Computed values

| Crystal | Case | Method | Remark | Energy above the bulk rutile polymorph (P42/mnm) plus free NH3 at 0 K [meV per cation] | Excess energy of the underlying bulk polymorph over bulk rutile (P42/mnm) [meV per cation] |
|---|---|---|---|---|---|
| free-standing slab model of the anatase (I41/amd) TiO2 (100) surface containing 8 cation layers | 4 adsorbed NH3 per face in a 2×1 cell (72 Å²) | r2SCAN on r2SCAN+rVV10 geometries | not checked against measurements; these methods wrongly put other TiO2 phases below rutile | -5.7 | -42.5 |